Simulation summary

hafnium zirconium vanadium germanide HfZrV2Ge2 in I4mm, #107, cell parameters taken from HfZrNb2Ge2
functional: r²SCAN+SOC
density of states within about 0.2 eV of the Fermi level: 0.549 states/eV per atom

hafnium nitride Hf4N in Pm-3m, #221, uniaxial [001] strain of -2.25%
functional: revTPSS
density of states within about 0.2 eV of the Fermi level: 0.866 states/eV per atom
energy relative to the unstrained cell: 5.657 meV/atom
uniaxial stress, positive in tension: -4.663 GPa

intermetallic ScZnNiIn in F-43m, #216
functional: LDA
density of states within about 0.2 eV of the Fermi level: 0.476 states/eV per atom
mean Fermi velocity: 4.486 10⁵ m/s

intermetallic Rh7In in Fm-3m, #225
functional: HSE
density of states within about 0.2 eV of the Fermi level: 0.801 states/eV per atom

intermetallic Ta2CrIr in P4/mmm, #123, (001) biaxial strain, ε = -3.6%
functional: LAK
density of states within about 0.2 eV of the Fermi level: 0.623 states/eV per atom
mean Fermi velocity: 3.504 10⁵ m/s
energy relative to the unstrained cell: 35.47 meV/atom
mean in-plane stress, positive in tension: -9.323 GPa

intermetallic TaW2Ti in Imm2, #44, cell parameters taken from TaW2Mo
functional: HSEsol
density of states within about 0.2 eV of the Fermi level: 0.678 states/eV per atom
mean Fermi velocity: 5.222 10⁵ m/s

intermetallic ZnZrIrNi in F-43m, #216
functional: HSE
density of states within about 0.2 eV of the Fermi level: 0.520 states/eV per atom
mean Fermi velocity: 5.367 10⁵ m/s
elastic constant C11: 140.5 GPa
elastic constant C12: 202.7 GPa
elastic constant C44: 75.24 GPa

titanium niobium cobalt silicide TiNbCoSi2 in I-4m2, #119, pressure: 5 GPa
functional: TM
density of states within about 0.2 eV of the Fermi level: 0.720 states/eV per atom
spin polarisation near the Fermi level: 5.99 %
largest spin moment on one atom: 1.211 μB

intermetallic TiIr in Pmma, #51
functional: GGA-PBEsol
density of states within about 0.2 eV of the Fermi level: 0.846 states/eV per atom
mean Fermi velocity: 4.141 10⁵ m/s

chromium boride CrB4 in Immm, #71, (001) biaxial strain, ε = +0.8%
functional: LDA
density of states within about 0.2 eV of the Fermi level: 0.123 states/eV per atom

barium cobalt silicide BaCo2Si2 in I4/mmm, #139
functional: WC
density of states within about 0.2 eV of the Fermi level: 0.365 states/eV per atom

intermetallic Ni2AuCu3 in P4/mmm, #123
functional: optB88-vdW
density of states within about 0.2 eV of the Fermi level: 0.697 states/eV per atom

ZrMoP in P-62m
functional: r²SCAN
density of states within about 0.2 eV of the Fermi level: 0.395 states/eV per atom

intermetallic ScIrGa2 in Cmcm, #63, pressure: 3 GPa
functional: r²SCAN
density of states within about 0.2 eV of the Fermi level: 0.540 states/eV per atom

potassium cobalt phosphide KCo2P2 in I4/mmm, #139
functional: HSE
density of states within about 0.2 eV of the Fermi level: 0.201 states/eV per atom

Ga2AlAs2Sb5 in R3m
functional: LDA
density of states within about 0.2 eV of the Fermi level: 0.150 states/eV per atom